Calculated properties

Within r2SCAN, InGaAl2Sb2As2 [P222] (2 + 2 superlattice) is found to have an average bond length from As to its 6 closest atoms of 2.833 angstrom.

Within r2SCAN, Mo2AsP [Pmm2] (1 + 1 superlattice) is found to have an average bond length from As to its 6 closest atoms of 2.548 angstrom.